Within DFT-r2SCAN, a (11-20)-oriented trigonal Al2MoWN4 surface (space group P3m1) (6.0 Å film) is found to have a nearest-neighbor distance averaged over all atoms of 1.867 Å, a film thickness measured between the outermost atomic centers of 5.520 Å and a shortest nearest-neighbor distance of 1.785 Å.
cubic AlGaPdRu (space group F-43m) was studied in DFT-HSE06, where its polycrystalline Poisson's ratio ν (Hill average) equals 0.318.
S substituting for P in AsP (space group R-3m) (1 in 26) was studied in r²SCAN+rVV10, where its electronic DOS in a window of about ±0.4 eV centered on the Fermi energy equals 0.177 states/eV per atom.
Within DFT-r2SCAN, a neutral N-on-C antisite (N_C) in monoclinic Hf4CN3 (space group C2/m) (48-atom cell) is found to have an electronic DOS in a window of about ±0.4 eV centered on the Fermi energy of 0.259 states/eV per atom.
a (010)-oriented monoclinic Zn2SrCs2S4 surface (space group C2/m) (4.1 Å film) was studied in DFT-PBEsol, where its E_vac − E_VBM equals 3.9 eV.
Within MACE-MPA-0 (machine-learned potential), a neutral vacant Ba site (Va_Ba) (next to 6 S) in trigonal Ba3OS2 (space group P-3m1) (24-atom cell, from the pure elements) is found to have a defect formation energy of 5.5 eV.
a (101)-oriented tetragonal Al2CuIrRu2 surface (space group P4/mmm) (8.4 Å film) was studied in WC, where its theoretical band gap E_g equals 0.0 eV.
Within DFT-r2SCAN, a substitutional Cd impurity at the Au site (Cd_Au) in monoclinic Al2ZnAu2La (space group C2/m) (1 in 8) is found to have a substitution energy E_sub of 1.4 eV.
a (010)-oriented orthorhombic Al2ZnPt3Zr3 surface (space group Amm2) (6.1 Å film) was studied in PET-OMat-S (machine-learned potential), where its surface energy per unit area equals 1.9 J/m^2.
tetragonal Au2PtMg3 (space group P4/mmm) was studied in rev-vdW-DF2, where its electronic DOS in a window of about ±0.2 eV centered on the Fermi energy equals 0.320 states/eV per atom.
Within DFT (LDA), a neutral vacant Zr site (Va_Zr) in tetragonal GaZr4Si (space group I422) (24-atom cell) is found to have an electronic DOS in a window of about ±0.4 eV centered on the Fermi energy of 0.981 states/eV per atom.
Within DFT-r2SCAN, the (110) surface of CoPd2Al3 (space group P4/mmm) (8.2 Å film) is found to have a surface energy per unit area of 1.6 J/m^2.
Ti substituting for V in VTe2 (space group P-3m1) (1 in 9) was studied in MS-B86bl (remark: doubtful: it includes the strain energy of another functional's geometry), where its substitution energy E_sub equals -1.2 eV.
Within DFT (LDA), a (001)-oriented tetragonal Ag2Mg4Ca surface (space group P4_2/mnm) (9.1 Å film) (remark: doubtful) is found to have an electronic DOS in a window of about ±0.2 eV centered on the Fermi energy of 0.332 states/eV per atom.
A neutral Ir-on-Si antisite (Ir_Si) in tetragonal Ir2SrSi2 (space group I4/mmm) (45-atom cell, from the pure elements) was studied in r²SCAN+SOC (remark: doubtful: it includes the strain energy of another functional's geometry), where its defect formation energy equals 2.4 eV.
A substitutional Br impurity at the S site (Br_S) (site 3 of 7) in triclinic W3TaS7Te (space group P1) (1 in 14) was studied in mBEEF, where its electronic DOS in a window of about ±0.4 eV centered on the Fermi energy equals 0.207 states/eV per atom.
Within r²SCAN+D3(BJ), the (100) surface of LaPtInGa2 (space group P4/nmm) (4.4 Å film) is found to have a surface energy per unit area of 1.3 J/m^2.
A neutral Ru-on-Ga antisite (Ru_Ga) (11-fold site) in tetragonal Ga5RuHf (space group P4/mmm) (28-atom cell) was studied in DFT-HSE06, where its electronic DOS in a window of about ±0.4 eV centered on the Fermi energy equals 0.348 states/eV per atom.
Within SOGGA, PtAg4 (space group I4/m) is found to have an electronic DOS in a window of about ±0.4 eV centered on the Fermi energy of 0.300 states/eV per atom.
Within r²SCAN+SOC, a (110)-oriented tetragonal La5As4Bi surface (space group I4/mmm) (12.4 Å film) is found to have a theoretical band gap E_g of 0.0 eV.
Within DFT-HSE06, a (010)-oriented triclinic Hg2Cd3STe4 surface (space group P1) (9.0 Å film) is found to have a theoretical band gap E_g of 1.8 eV.
A substitutional In impurity at the Si site (In_Si) (next to 1 Si, 5 Ti and 3 Zr) in monoclinic Ti3Zr2Si4 (space group P2_1/c) (1 in 16) was studied in DFT-PBEsol, where its electronic DOS in a window of about ±0.4 eV centered on the Fermi energy equals 0.646 states/eV per atom.
A neutral Ge interstitial in WPt2Ge3 (space group Pmc21) (24-atom cell, from the pure elements) was studied in DFT-r2SCAN, where its defect formation energy equals 5.1 eV.
a (101)-oriented tetragonal ZnTi5Sb2 surface (space group I4/mcm) (6.9 Å film) was studied in DFT (LDA), where its electronic DOS in a window of about ±0.2 eV centered on the Fermi energy equals 1.303 states/eV per atom.
Within DFT-HSE06, a (11-20)-oriented trigonal InAuSb surface (space group P3m1) (6.1 Å film) is found to have a theoretical band gap E_g of 0.0 eV.
Within r²SCAN+SOC, orthorhombic Al3MoTi2 (space group Cmmm) is found to have an electronic DOS in a window of about ±0.2 eV centered on the Fermi energy of 0.673 states/eV per atom.
monoclinic SnSe (space group P2_1/m) was studied in DFT-HSE06, where its average electron effective mass equals 0.18 m₀.
Experimentally, CaAlSiN3 (orthorhombic, Cmc21) has a band gap of 4.91 eV. Within DFT-HSE06, CaAlSiN3 (space group P21) is found to have a theoretical lowest direct band-gap energy E_dir of 4.782 eV and a hole conductivity effective mass (directional harmonic mean) of 1.684 m₀.
Within DFT-r2SCAN, a thin film exposing the (100) face of ZnCo2Sc2 (about 10 Å thick (on the ordered crystal's own axes), with Ni for the outermost Co) is found to have a theoretical band gap E_g of 0.0 eV.
Within DFT-PBEsol, monoclinic Cr2W6V3 (space group C2/m) is found to have an electronic DOS in a window of about ±0.4 eV centered on the Fermi energy of 0.550 states/eV per atom, a Hill-averaged shear modulus G_H of 121.0 GPa, an isotropic Young's modulus in the Voigt–Reuss–Hill (VRH) scheme of 317.3 GPa, a polycrystalline Poisson's ratio ν (Hill average) of 0.311, a longitudinal sound velocity v_l (polycrystalline) of 5.521 km s⁻¹ and an isotropic aggregate V_S of 2.892 km s⁻¹.
Within OFR2, trigonal AlRe8Ti2Zr (space group P3m1) (remark: doubtful: it includes the strain energy of another functional's geometry) is found to have an excess enthalpy over a mechanical mixture of P3m1 Ti3Re8Al and P3m1 Zr3Re8Al of -3.509 meV atom⁻¹.
monoclinic Ga2Rh4La3 (space group C2/m) was studied in r²SCAN+SOC, where its electronic DOS in a window of about ±0.4 eV centered on the Fermi energy equals 0.588 states/eV per atom.